Computed values

Q: What does r2SCAN give for monoclinic K₂Cd₂PoO₆ (C2/m)?
A: The formation energy relative to the convex hull is 0.0 meV atom⁻¹, the cohesive energy of the solid is 3.40 eV atom⁻¹, the density ρ is 5.59 g/cm^3 and the formation enthalpy with spin-orbit coupling is -1.241 eV atom⁻¹.